DFT results

crystal, space group, method, result
Cu₃P₄S₃I₃, "Pnma, orthorhombic", r2SCAN+rVV10, Cu 3d electron count per atom (filled states) 9.8; centroid of the occupied Cu 3d PDOS (E_VBM = 0) -1.96 eV; P 3p electron count per atom (filled states) 3.2; S 3p electron count per atom (filled states) 4.3; I 5p electron count per atom (filled states) 5.5; centroid of the occupied I 5p PDOS (E_VBM = 0) -2.83 eV
BiPbTlS₃, "P2₁/m, monoclinic", r2SCAN+rVV10, Bi 6s electron count per atom (filled states) 2.0; centroid of the occupied Bi 6s PDOS (E_VBM = 0) -10.31 eV; Bi 6p electron count per atom (filled states) 2.1; S 3p electron count per atom (filled states) 4.7; centroid of the occupied S 3p PDOS (E_VBM = 0) -2.61 eV
Rh₂Hf₂La, "I4/mmm, tetragonal", DFT (r2SCAN), Rh 4d electron count per atom (filled states) 8.3; DOS-weighted average of E − E_F over occupied Rh 4d states -3.00 eV
C7H13N13O5, P-1, r2SCAN+rVV10, C 2p electron count per atom (filled states) 2.2; centroid of the occupied C 2p PDOS (E_VBM = 0) -6.15 eV; H 1s electron count per atom (filled states) 0.4; centroid of the occupied H 1s PDOS (E_VBM = 0) -7.17 eV; O 2p electron count per atom (filled states) 4.8; centroid of the occupied O 2p PDOS (E_VBM = 0) -4.03 eV
Sn₂IrNiLa, "P4/nmm, tetragonal", DFT (r2SCAN), Ir 5d electron count per atom (filled states) 8.1; DOS-weighted average of E − E_F over occupied Ir 5d states -2.69 eV; Sn 5s electron count per atom (filled states) 1.3; DOS-weighted average of E − E_F over occupied Sn 5s states -7.93 eV; Sn 5p electron count per atom (filled states) 2.8; DOS-weighted average of E − E_F over occupied Sn 5p states -3.23 eV
Bi₈Te₃, "R-3m, rhombohedral", r2SCAN+rVV10, Bi 6s electron count per atom (filled states) 1.9; DOS-weighted average of E − E_F over occupied Bi 6s states -11.03 eV; Bi 6p electron count per atom (filled states) 3.0; DOS-weighted average of E − E_F over occupied Bi 6p states -2.93 eV; Te 5s electron count per atom (filled states) 1.9; DOS-weighted average of E − E_F over occupied Te 5s states -11.62 eV
Y₂GeWO₈, "I-4, tetragonal", DFT (r2SCAN), W 5d electron count per atom (filled states) 3.1; centroid of the occupied W 5d PDOS (E_VBM = 0) -4.74 eV; O 2p electron count per atom (filled states) 4.9; centroid of the occupied O 2p PDOS (E_VBM = 0) -2.38 eV
Al₃Tm₂Si₂, "C2/m, monoclinic", DFT (r2SCAN), Tm 5d electron count per atom (filled states) 2.5; DOS-weighted average of E − E_F over occupied Tm 5d states -2.63 eV; Al 3p electron count per atom (filled states) 2.0; DOS-weighted average of E − E_F over occupied Al 3p states -3.86 eV; Si 3p electron count per atom (filled states) 2.9; DOS-weighted average of E − E_F over occupied Si 3p states -3.73 eV
CaGaSbO5, C2/c, DFT (r2SCAN), Ga 4s electron count per atom (filled states) 0.5; centroid of the occupied Ga 4s PDOS (E_VBM = 0) -5.47 eV; Ga 4p electron count per atom (filled states) 0.8; centroid of the occupied Ga 4p PDOS (E_VBM = 0) -3.22 eV; Sb 5s electron count per atom (filled states) 0.7; centroid of the occupied Sb 5s PDOS (E_VBM = 0) -7.86 eV
Mg5Pt4Au, P4/mmm, DFT (r2SCAN), Pt 5d electron count per atom (filled states) 9.4; DOS-weighted average of E − E_F over occupied Pt 5d states -3.38 eV; Au 5d electron count per atom (filled states) 9.8; DOS-weighted average of E − E_F over occupied Au 5d states -5.11 eV
Zr3Al, P63/mmc, DFT (r2SCAN), Zr 4d electron count per atom (filled states) 3.1; DOS-weighted average of E − E_F over occupied Zr 4d states -1.36 eV; Al 3p electron count per atom (filled states) 2.3; DOS-weighted average of E − E_F over occupied Al 3p states -2.16 eV
Y₂SiP, "Cmcm, orthorhombic", DFT (r2SCAN), Y 4d electron count per atom (filled states) 2.1; Si 3p electron count per atom (filled states) 3.0; DOS-weighted average of E − E_F over occupied Si 3p states -2.97 eV; P 3p electron count per atom (filled states) 4.0; DOS-weighted average of E − E_F over occupied P 3p states -2.75 eV
TlNaSiO₄, "Pnma, orthorhombic", DFT (r2SCAN), O 2p electron count per atom (filled states) 5.1; centroid of the occupied O 2p PDOS (E_VBM = 0) -2.18 eV
Zn₂SrF₇, "Cmmm, orthorhombic", DFT (r2SCAN), Zn 3d electron count per atom (filled states) 9.8; DOS-weighted average of E − E_F over occupied Zn 3d states -3.73 eV; F 2p electron count per atom (filled states) 5.7; DOS-weighted average of E − E_F over occupied F 2p states -2.19 eV
G-phase Al₁₆Ni₇Sc₆, -, DFT (r2SCAN), Sc 3d electron count per atom (filled states) 2.0; DOS-weighted average of E − E_F over occupied Sc 3d states -1.64 eV; Ni 3d electron count per atom (filled states) 8.9; DOS-weighted average of E − E_F over occupied Ni 3d states -2.41 eV; Al 3p electron count per atom (filled states) 2.4; DOS-weighted average of E − E_F over occupied Al 3p states -3.78 eV
Sc5Co2Ge, I4/mcm, DFT (r2SCAN), Sc 3d electron count per atom (filled states) 1.8; DOS-weighted average of E − E_F over occupied Sc 3d states -1.63 eV; Co 3d electron count per atom (filled states) 7.9; DOS-weighted average of E − E_F over occupied Co 3d states -1.95 eV; Ge 4s electron count per atom (filled states) 1.5; DOS-weighted average of E − E_F over occupied Ge 4s states -8.77 eV